First-principles data

With SevenNet-l3i5 (machine-learned potential), we obtain for Ba2BrSb (R-3m, no. 166) (cell parameters taken from Ba2BiBr) a bulk modulus of 10 GPa.